Simulation summary

[DFT (r2SCAN)] Rh₆Y₅Ca (#71): atomic volume = 19.8 Å³ per atom